Simulation summary

wurtzite GaN alloyed with Zn and Zr at 8.33% and 8.33% of the cation sites, respectively, (0001) film with εxx = εyy = +2% in the film plane, one Ga40Zn4Zr4N48 SQS supercell, all dipoles reversed together via the layered hexagonal structure / r2SCAN+rVV10 / mean anion travel with respect to the cation sublattice: 1.161 Å / Z* of an anion averaged over its travel: -3.05 e
nickel monoaluminide (No. 221), stretched along [210], otherwise unconstrained / r²SCAN (remark: not checked against measurements; in r2SCAN an instability sets in before the peak) / engineering tensile strain at peak stress: 40 %
SiO2 on Si0.5Ge0.5(001) strained to Si, Si dangling bond (backed by two Si and one Ge, a centre of the Pb family) near the interface, 0.9 Å into the Si0.5Ge0.5 from interface 1, total charge 0, reaction: Si-Cl + H2O → Si-OH + HCl / HISS (remark: one path at one site in one model; not checked against measurements) / reactant-state energy measured from the neutral passivated site and a gas-phase H2O molecule at infinite separation: 0.28 eV / energy of the transition state with respect to a lone neutral passivated site and a free H2O molecule: 0.99 eV / ΔE of the final state (reference: passivated site alone at q = 0 and free H2O): 0.72 eV
OH-terminated m-HfO2(-111) (terminal OH: 2.3 nm⁻², bridging OH: 2.3 nm⁻²), C atom (in C2CoNO3; bonded to O and Co; one of 2 alike) of the adsorbed product of the step Co(CO)3(NO) → Co(CO)2(NO)* + CO, adsorbate coverage of 0.76 per nm² / r2SCAN on r2SCAN+rVV10 geometries (remark: the product may have lower forms; less sure, as electrons probably drifted into a level that the hole pulls down) / final-state partial charge on C from Bader analysis, including the charge of the core hole: 0.39 e / core-hole-induced increase in the adsorbate's Bader electron count (overestimates CT): 0.21
β-Si3N4(0001) with 6.0 NH2 and 6.0 NH per nm², reaction N-H* + N-Al(NH2)2* → (N)2Al(NH2)* + NH3 (condensation; following N-H* + AlMe3 → N-AlMe2* + CH4 and then N-AlMe2* + NH3 → N-AlMe(NH2)* + CH4 and then N-AlMe(NH2)* + NH3 → N-Al(NH2)2* + CH4; the grafted Al is bonded to one N and two NH2 of the surface), 1.50 nm² cell / rev-vdW-DF2//r2SCAN+rVV10 (remark: not checked against measurements) / reaction energy ΔE with the products at infinite separation: 1.13 eV / reaction energy to the separated products, at the best site found: 0.29 eV / energy change to the adsorbed products, before desorption: 0.45 eV / energy required to desorb the gaseous product: 0.68 eV
a single Co adatom at a close-packed step of Mo(110) / transition-state theory on PBEsol with r2SCAN+rVV10's prefactor (remark: the same calculation in r2SCAN+rVV10 missed its lab check on barriers; functionals disagree on its spin) / hopping rate per path along the step edge, at its foot, at 25 °C: 260 s⁻¹ / hopping rate per path along the step edge, at its foot, at 100 °C: 27000 s⁻¹ / hopping rate per path along the step edge, at its foot, at 250 °C: 5.2e+06 s⁻¹ / hopping rate per path along the step edge, at its foot, at 400 °C: 9.6e+07 s⁻¹
O_i near the interfaces of the HfO2/SiO2/Si(110) stack, 4.0 Å into the amorphous HfO2 from interface 3, the second interface of SiO2 with HfO2, bonded to 2 Hf + 1 O at charge 0, bonded to 3 Hf at charge -2, Fermi level at the VBM of Si, against O2 molecules / r²SCAN (remark: one site in one model; not checked against measurements) / E_f (q = 0): 0.42 eV
clean (111) surface of platinum, F atom (in FN; bonded to N) of reacted NF3 (split into FN (on Pt) and 2 × F (on Pt)), adsorbate coverage of 0.94 per nm² / r2SCAN ΔSCF on r2SCAN+rVV10 geometries (remark: not checked against measurements; other products may be lower) / F 1s binding energy shift relative to F bonded to N in gas-phase NF3 (work function of the adsorbate-free surface added): -4.24 eV / F 1s BE shift, initial-state part (adsorbate-free surface WF added, reference: F bonded to N in gas-phase NF3): 0.09 eV / F 1s BE shift due to final-state effects, referenced to F bound to N in NF3 vapor (WF of the adsorbate-free surface added to the BE): -4.33 eV
Si0.5Ge0.5(100) with OH on the Si atom and H on the Ge atom of every dimer, alternating sides along the row, band of the Hf-O stretch of O bonded to Hf and Si (mixed with the Si-O stretch of O bonded to Hf and Si; motion of the slab's own bonds; one mode per cell) at the reacting site after the step O-H* + HfCl4 → O-HfCl3* + HCl, 1.2 nm² surface cell / r2SCAN+rVV10 (remark: not checked against measurements; one random arrangement of the alloy; the product may have lower forms) / integrated IR absorption intensity per cell, polarised along the surface normal: 0.4 km/mol
bare m-ZrO2(001) + 2.8 HCl(ads)/nm² in a rearranged geometry, reaction HCl(g) → HCl(surface, split or whole), 1.07 nm² supercell / HSE06//r2SCAN+rVV10 (remark: not checked against measurements; a rebuilt layer, which a real surface needn't reach) / average reaction energy from zero to this coverage: -1.76 eV / mean differential reaction energy over the coverage step from 0.9 per nm² to this coverage: -1.43 eV
α-alumina (No. 167), F substituting for O paired with an O monovacancy, spin magnetic moments of 0 and 1 μB in charge states +3 and +2, respectively, metastable in charge state +2 / r²SCAN (remark: the pair isn't bound at some charges; such values missed their lab check) / structural relaxation energy of the q = +3 state from the atomic positions of the q = +2 state: 1.70 eV / HR factor, q = +3, starting at the q = +2 geometry: 29 / 1D effective phonon energy ħΩ, charge +3, +3/+2 CCD: 51 meV / structural relaxation energy of the q = +2 state from the atomic positions of the q = +3 state: 1.67 eV / HR factor, q = +2, starting at the q = +3 geometry: 29 / 1D effective phonon energy ħΩ, charge +2, +3/+2 CCD: 50 meV
reaction AlI3* → AlI2* + I* on Al-terminated γ-TiAl(110) precovered with 4.4 N(CH3)2 per nm², supercell area of 1.37 nm² / harmonic transition-state theory on rev-vdW-DF2 (remark: this method missed its lab check on clean surfaces' barriers; the surface itself rearranges; the layer rearranges into a higher form than its reference, and a lower one may exist; the saddle has no imaginary mode on a rigid slab; may be too fast, as any rise to the separated fragments isn't counted) / log10 of the forward rate constant in s⁻¹ at 200 °C: 1.1 / log10 of the forward rate constant in s⁻¹ at 300 °C: 3.1 / log10 of the forward rate constant in s⁻¹ at 400 °C: 4.4
rutile SnO2 (P42/mnm), Rh on Sn's site, charge 0, spin 1/2, about D2h symmetry, nucleus: Sn with 6 O at 2.06 to 2.07 Å, 3.18 Å from the atom with the most spin, mean of 2 alike / DD-PBE0 on HSE06 geometries (remark: the isotropic part lacks core polarization) / isotropic ¹¹⁹Sn hyperfine coupling constant A_iso: 34.4 MHz / axial component b of the tin-119 hyperfine tensor (A∥ = A_iso + 2b): -0.64 MHz
OH-terminated α-cristobalite SiO2(101) with 4.9 OH nm⁻² as single silanols, reaction O-H* + Ta(OEt)5 → O-Ta(OEt)4* + EtOH (first ligand exchange), cell area 1.63 nm² / r2SCAN+rVV10 (remark: this method missed its lab check on barriers; the path ends above the lowest product, and the step's own rise may be far lower) / overall energy barrier including desorption (largest rise from any state to a subsequent one): 1.17 eV
substrate-free Hf0.5Zr0.5O2 film with a thickness of 8 cation layers, cut parallel to the (011) plane of the polar Pca21 crystal, polar along c, Hf and Zr ordered in alternate layers, positive face with 4 adsorbed H2O minus 1 H⁺, negative face with 4 adsorbed H2O plus 1 H⁺, all per 37 Å² / r2SCAN+rVV10 (remark: not checked against measurements; some molecules are loosely bound and turn easily; sensitive to the arrangement of H; the k-mesh can miss a band edge) / ionization energy of the negative polar surface: 6.37 eV / χ (P⁺ surface): 1.91 eV / EA (negative polar face): 1.73 eV
a single C adatom on W(100) / transition-state theory on r2SCAN+rVV10 (remark: this method missed its lab check on barriers; the slab's magnetism may be an artefact) / rate constant k_hop(25 °C) per path, easiest direction: 4.8e-19 s⁻¹